DFT results

PBEsol run on hydroxylated (101) face of α-cristobalite SiO₂ with 4.9 OH nm⁻² present as single silanols, band of the bend of OH bonded to Si (2 modes per cell) at the reacting site after the step O-H* + Si(nPr)Cl3 → O-Si(nPr)Cl2* + HCl, 1.6 nm² cell (remark: not checked against measurements; the product may have lower forms; less sure, as it couples to atoms that were held) finished: IR intensity per cell with the field normal to the surface = 130 km/mol